- Hf2ZrVN4 (P4mm): GGA-PBEsol (remark: not the ground state) mean density of states in a window of roughly ±0.2 eV centred on EF 0.498 states/eV per atom, spin polarization ratio near the Fermi energy 25.65 %, shear modulus (VRH average) 150.8 GPa, modulus of elasticity (Hill average) 379.3 GPa, second-order elastic constant C11 464.2 GPa, second-order elastic constant C12 221.8 GPa
- Ti4GeSi (I422): r²SCAN mean density of states in a window of roughly ±0.2 eV centred on EF 0.452 states/eV per atom, polarization-averaged intraband plasma energy 3.184 eV, ħω_p,ab 2.626 eV, unscreened plasma frequency along c 4.076 eV, ρ0λ averaged over transport directions 18.87 10⁻¹⁶ Ω m², ρ0λ within the basal plane 26.26 10⁻¹⁶ Ω m²
- face-centered cubic Pd: BEEF-vdW mean density of states in a window of roughly ±0.2 eV centred on EF 2.417 states/eV per atom, Fermi-surface average of vF 2.621 10⁵ m/s
- CrIr5 (P-62m): GGA-PBEsol mean density of states in a window of roughly ±0.2 eV centred on EF 0.796 states/eV per atom, shear modulus (VRH average) 177.3 GPa, modulus of elasticity (Hill average) 459.1 GPa, second-order elastic constant C11 651.6 GPa, second-order elastic constant C12 230.2 GPa, second-order elastic constant C13 224.4 GPa